Computed values

formula, symmetry, method, a [Å], cell length b [Å], c lattice constant [Å], calculated density [g cm⁻³], average nearest-neighbour interatomic distance [Å], minimum first-shell coordination distance d_min of S [Å]
BeCu2SnSeS3, P1, hybrid DFT (HSE06), 5.396, 5.424, 6.500, 4.619, 2.224, 2.115